Simulation summary

formula  system  functional  remark  net Bader charge of the oxygen atom in the ground state [e]  q_Bader(O) with the core hole (hole charge included) [e]
hydroxyl-covered monoclinic ZrO2(-111) with a bridging OH density of 4.5 × 10¹⁴ cm⁻²  surface O atom (bonded to H and Zr, and to Al of the adsorbate; 0.2 Å above the adsorbate-free surface's top heavy atom) beside intact adsorbed AlMe2Cl, coverage = 0.75/nm2  r2SCAN on r2SCAN+rVV10 geometries  partly dissociated, with a bond stretched by over 18%; a bond of the surface opens  -1.46  -0.89
OH-terminated α-cristobalite SiO2(101) bearing 4.9 single Si–OH groups per square nanometer  surface O atom (bonded to Si, and to Mg of the adsorbate; 0.3 Å below the adsorbate-free surface's top heavy atom) beside the adsorbed product of the step O-Mg(C5H5)* + O3 → O-Mg(C5H5O3)* (earlier: MgCp2 binds at O-H and loses Cp as CpH), coverage = 0.61/nm2  r2SCAN on r2SCAN+rVV10 geometries  the product may have lower forms  -1.60  -0.87
hydroxylated (0001)-oriented α-Al2O3 slab with 5.1 singly coordinated and 5.1 bridging OH groups per nm²  surface O atom (bonded to 3 Al; 2.4 Å below the adsorbate-free surface's top heavy atom) beside reacted HNMe2 (turned into C2H8N (with H from the slab, with no bond to the surface)), coverage = 0.73/nm2  r2SCAN on r2SCAN+rVV10 geometries  other products may be lower  -1.66  -0.93